Calculated properties

[rev-vdW-DF2] substitutional Ge at a site 1.8 Å below the Ir(100) surface (remark: the real surface reconstructs, unlike this one; metastable, as the impurity lies over 1 eV lower away from the site): signed vertical distance of Ge above the clean slab's top atoms = -1.83 Å, deviation of the germanium atom from the regular lattice position = 0.01 Å, distance from the germanium atom to its nearest iridium neighbor = 2.63 Å, net Bader charge of Ge = 0.77 e, maximum host-atom displacement = 0.04 Å
[transition-state theory on CCSD(T)//PBE0-D3(BJ)] gas-phase reaction VEt4 + H2O → VEt3(OH) + C2H6 (remark: not checked against measurements; the barrier from the reactants' complex may be much higher): common logarithm of the pseudo-unimolecular rate constant in s⁻¹ at 200 °C with the co-reactant at 100 Pa = -1.7, common logarithm of the pseudo-unimolecular rate constant in s⁻¹ at 300 °C with the co-reactant at 100 Pa = -1.1, common logarithm of the pseudo-unimolecular rate constant in s⁻¹ at 400 °C with the co-reactant at 100 Pa = -0.6
[LAK on r2SCAN geometries] a-In-Zn-O (cation ratio In:Zn = 1:5), O atom (bonded to 2 In and 2 Zn; 3.95 Å from the defect) at interstitial H (charge -1; as a hydroxyl; nearest metals In at 2.3 Å, Zn at 2.4 Å, Zn at 2.5 Å, Zn at 2.5 Å and Zn at 2.6 Å) (remark: such values missed their lab check; a learned potential made the glass; metals trap two of the electrons, and in HSE06 such forms are almost never as stable as charge +1): ¹⁷O C_Q = -2.24 MHz
[transition-state theory on HSE06-D3(BJ)//r2SCAN+rVV10] amorphous SiO2 with 4.1 OH per nm², reaction O-H* + SiH2(NHtBu)2 → O-SiH(NHtBu)2* + H2 (first ligand exchange), 1.45 nm² cell (remark: r2SCAN+rVV10 missed its lab check on barriers; one patch of a glass that a learned potential made): log_10 k(100 °C) for barrier crossing by the adsorbed reactant (k in s⁻¹) = -10.5, log_10 k(200 °C) for barrier crossing by the adsorbed reactant (k in s⁻¹) = -5.7, log_10 k(300 °C) for barrier crossing by the adsorbed reactant (k in s⁻¹) = -2.6, log_10 k(400 °C) for barrier crossing by the adsorbed reactant (k in s⁻¹) = -0.5